- wurtzite GaN (P63mc), As on N's site next to Mn on Ga's site, in its lowest form at each charge: r2SCAN meta-GGA (remark: not checked against measurements) relaxation volume (charge +1, Fermi level at the valence band top) 15.4 Å³, relaxation volume (charge +1, Fermi level at the conduction band bottom) 21.1 Å³, slope of the formation energy with tensile biaxial strain in the (001) plane (charge +1, Fermi level at the valence band top) -385 meV/%, slope of the formation energy with tensile strain under uniaxial stress along [100] (charge +1, Fermi level at the valence band top, minimum over orientations) -175 meV/%, slope of the formation energy with tensile strain under uniaxial stress along [100] (charge +1, Fermi level at the valence band top, maximum over orientations) -108 meV/%
- splitting of surface-bound SiF2I into surface-bound SiFI and one fluorine adatom on the molybdenum/silicon-terminated (110) face of tetragonal MoSi2: harmonic transition-state theory on RPBE//rev-vdW-DF2 log10 of the forward rate constant in s⁻¹ (200 °C) 1.8, log10 of the forward rate constant in s⁻¹ (300 °C) 3.6, log10 of the forward rate constant in s⁻¹ (400 °C) 5.0, log10 of the backward rate constant in s⁻¹ (300 °C, per site at unit coverages) 11.4
- ordered Ga0.75Al0.25P (No. 215), aluminum-site erbium, atomically ordered alloy: DD-RSH-CAM distance from the Er atom to its nearest neighbour, P (charge 0) 2.62 Å, displacement of the Er atom from the lattice site (charge 0) 0.03 Å
- amorphous In-Ga-Zn oxide (In:Ga:Zn = 3:1:1), In atom (bonded to 6 O; 3.76 Å from the defect) (the lower in coupling of 2 such) at an O vacancy holding two H (charge 0; as two H on metals; the missing O was bonded to 4 In; nearest metals In at 2.1 Å, In at 2.2 Å, In at 2.4 Å, In at 2.6 Å and In at 3.8 Å): HSE06 on r2SCAN geometries (remark: such values missed their lab check, which had only other elements; a learned potential made the glass; the structure isn't a minimum in HSE06) quadrupole coupling C_Q of ¹¹⁵In -265 MHz